Calculated properties

PBEsol run on hcp copper (0001), 16.6 Å film finished: work function Φ = 4.94 eV [lab value: Cu (Fm-3m): work function = 4.6 eV (typical value)]
PBE+D3(BJ) run on monoclinic NbWMo2S8 in Pm, No. 6, nanosheet, 1 layer finished: mean nearest-neighbour (NN) spacing = 2.408 Å, thickness t measured between outermost atomic centres = 3.145 Å, cell length a = 3.209 Å, b lattice parameter = 11.11 Å
PET-OMAD-S (machine-learned potential) run on cinnabar HgTe in P3121 finished: ΔE_f = -0.10 eV/atom [lab value: HgTe (F-43m): formation enthalpy = -7.6 kcal/mol (298 K)]
PBE run on Fe2CoNi in P4/mmm, (110) surface, 4.1 Å film finished: work function Φ = 4.73 eV
PBE run on monoclinic In2GaAl2Sb5 in Cm, No. 8, Pb substitutional on Al (site 1 of 2), 1 in 6 (remark: doubtful) finished: substitution energy E_sub = 0.73 eV
LDA+SOC run on γ-GaSe in R3m, sheet, 2 layers finished: E_vac − E_CBM = 4.26 eV [lab value: GaSe (phase not stated): electron affinity = 3.35 eV]
HSE06@PBE run on trigonal CdBrI in P3m1, No. 156, nanosheet, 1 layer (remark: doubtful) finished: VBM depth below vacuum = 7.04 eV
SevenNet-0 (machine-learned potential) run on rock-salt HfC in Fm-3m finished: mean atomic volume = 12.6 A^3/atom
PBEsol run on rock-salt zirconium nitride (110) in Fm-3m, No. 225, 9.7 Å film finished: density of states N(E) averaged over approximately E_F ± 0.2 eV = 0.348 states/eV per atom
PBE run on MgAu, thin film exposing the (110) face, about 9 Å thick, with Zn for the outermost Mg finished: work function Φ = 4.66 eV
PBEsol run on InScNP in R3m, (11-20) surface, 3.8 Å film finished: computed E_g (direct) = 1.953 eV
PBEsol run on tetragonal RuNiAl3 (110) in I4mm, No. 107, 8.6 Å film finished: E_surf = 1.78 J/m2